Simulation summary

We ran r2SCAN meta-GGA on ScRhAg2 [I4/mmm] and found that its near-Fermi-level density of states (DOS, window half-width ≈ 0.2 eV) is 0.356 states/eV per atom, its average band velocity magnitude at E_F is 5.398 10⁵ m/s, its direction-averaged ω_p is 4.364 eV, its ħω_p,ab is 3.913 eV, its Drude ħω_p (c-axis component) is 5.150 eV and its direction-averaged ρλ is 15.74 10⁻¹⁶ Ω m².
When kesterite copper cadmium germanium sulfide [I-4] is calculated with MS0, the m_h* (harmonic average over directions) is 0.397 m₀.
When LaO2 [P-1] is calculated with r2SCAN meta-GGA, the cell volume per atom is 16 Å3/atom.
We ran PBEsol+DMFT on Ru3Ti2Y [P4/mmm] and found that its max. long-lived d moment (PM state) is 0.023 Bohr magnetons, its largest instantaneous d-shell moment m_inst is 1.547 Bohr magnetons and its quasiparticle mass renormalization is 1.103.
We ran r2SCAN+SOC on CaN6 [P21/m] and found that its cell volume per atom is 13 Å3/atom.
When BiSr3Br3 [Pm-3m] is calculated with GGA-PBEsol, the K_0 is 27 GPa.
We ran MACE-MPA-0 (machine-learned potential) on CdHgSTe [R3m] and found that its Voigt–Reuss–Hill shear modulus is 14.25 GPa, its polycrystalline Young's modulus (Hill) is 38.05 GPa, its single-crystal elastic constant C11 is 61.75 GPa, its single-crystal elastic constant C12 is 29.32 GPa, its single-crystal elastic constant C13 is 23.85 GPa and its single-crystal elastic constant C33 is 69.51 GPa.
We ran HSE06 hybrid DFT on GaOsNbBe [F-43m] and found that its cell volume per atom is 14 Å3/atom.
When MgCdSeTe [Cc] is calculated with SevenNet-0+D3(BJ) (machine-learned potential), the Voigt–Reuss–Hill shear modulus is 11.52 GPa, the polycrystalline Young's modulus (Hill) is 31.76 GPa, the Poisson's ratio from the Hill-averaged bulk and shear moduli is 0.379, the longitudinal sound speed in the polycrystalline material is 3.532 km s⁻¹, the polycrystalline shear wave velocity is 1.560 km s⁻¹ and the elastic-constant Debye temperature T_D is 168.5 K.
We ran HISS+SOC on Sc2Te2S [C2/c] and found that its cell volume per atom is 26 Å3/atom.
We ran BEEF-vdW on Ga2In2SSe3 [R3m] and found that its m_h* (harmonic average over directions) is 0.376 m₀.
When HgCdMg2S2Se2 [Pmm2] ((010)-plane biaxial strain: +3%) is calculated with DD-r2SCANH+SOC, the calculated bandgap energy is 2.4 eV.